First-principles data

[r²SCAN] Ba3B2N4 (barium nitridoborate) (space group P212121): bulk modulus divided by modulus of rigidity = 2.59, speed of longitudinal sound waves = 4.39 km/s, shear wave velocity = 2.22 km/s, average sound velocity = 2.49 km/s, Debye temperature (Θ_D) = 276 K, minimum lattice thermal conductivity = 0.68 W/m·K
[r²SCAN] Sr2CuAsN (space group P21/m): average partial charge on strontium by Bader partitioning = 1.43 e, average partial charge on copper by Bader partitioning = 0.09 e, average partial charge on arsenic by Bader partitioning = -1.25 e, average partial charge on nitrogen by Bader partitioning = -1.70 e